Calculated properties

The Hᵢ defect in 4H-SiC (4H phase, 1 × 10^20 cm^-3 of defects with charge -1, ignoring phonon scattering by free carriers) was studied in HSE06 (partly with r2SCAN force constants) + T-matrix and Boltzmann transport (remark: the same calculation in r2SCAN missed its lab check on dopants that give free carriers; the defect's scattering is probably a little low), where its lattice thermal conductivity at 300 K (perpendicular to c) equals 303 W/(m K) and its lattice thermal conductivity at 300 K (along c) equals 264 W/(m K). The Fe_Al defect in wurtzite AlN (P6₃mc) (charge state 0, 5 unpaired spins, defect concentration 1e20 cm⁻³) was studied in PBEsol (partly with r2SCAN force constants) + T-matrix and Boltzmann transport (remark: the same calculation in r2SCAN missed its lab check; leaves out scattering by the defect's spin or reorientation), where its lattice thermal conductivity at 300 K (perpendicular to c) equals 180 W/(m K) and its lattice thermal conductivity at 300 K (along c) equals 174 W/(m K). Au on C's site in C (Fd-3m) (neutral, 3 unpaired electrons) was studied in HSE06 (partly with r2SCAN force constants) + T-matrix and Boltzmann transport (remark: the same calculation in r2SCAN missed its lab check; leaves out scattering by the defect's spin or reorientation; rough, as it's largely extrapolated to long waves; from a small supercell, whose images affect the defect strongly), where its lattice thermal conductivity at 300 K (1e21 defects/cm³) equals 93.1 W/(m K). Within r2SCAN + T-matrix and Boltzmann transport, the Ca_In defect in ZnInGaO₄ (R3m) (ordered cell, defect charge -1, defect density 1e20 cm⁻³, scattering by free carriers not included) (remark: this method missed its lab check on dopants that give free carriers; the defect's scattering is probably a little low; the real, disordered material conducts heat much less well) is found to have a lattice thermal conductivity at 300 K (perpendicular to c) of 25.1 W/(m K) and a lattice thermal conductivity at 300 K (along c) of 18.7 W/(m K). The Hᵢ defect in diamond cubic Si (Fd3̄m) (charge state -1, free-carrier scattering neglected) was studied in r2SCAN + T-matrix and Boltzmann transport (remark: this method missed its lab check on dopants that give free carriers), where its lattice thermal conductivity at 300 K (1e17 defects/cm³) equals 165 W/(m K), its lattice thermal conductivity at 300 K (1e18 defects/cm³) equals 164 W/(m K), its lattice thermal conductivity at 300 K (1e19 defects/cm³) equals 157 W/(m K), its lattice thermal conductivity at 300 K (1e20 defects/cm³) equals 124 W/(m K) and its lattice thermal conductivity at 300 K (1e21 defects/cm³) equals 70.6 W/(m K). The Ta_Ga defect in monoclinic Ga₂O₃ (octahedral Ga site, +2 charge state, free-carrier scattering neglected, defect concentration 1×10²⁰ cm⁻³, directionally averaged) was studied in PBEsol (partly with r2SCAN force constants) + T-matrix and Boltzmann transport (remark: the same calculation in r2SCAN missed its lab check on dopants that give free carriers), where its lattice thermal conductivity at 300 K (with only the defect's mass change) equals 14.5 W/(m K). The Fe_B defect in c-BN (charge state 0, 5 unpaired spins, defect concentration 1e20 cm⁻³) was studied in PBEsol (partly with r2SCAN force constants) + T-matrix and Boltzmann transport (remark: the same calculation in r2SCAN missed its lab check; leaves out scattering by the defect's spin or reorientation), where its lattice thermal conductivity at 300 K (free paths limited by boundaries to 20 nm) equals 57.3 W/(m K), its lattice thermal conductivity at 300 K (free paths limited by boundaries to 100 nm) equals 137 W/(m K) and its lattice thermal conductivity at 300 K (free paths limited by boundaries to 1000 nm) equals 232 W/(m K).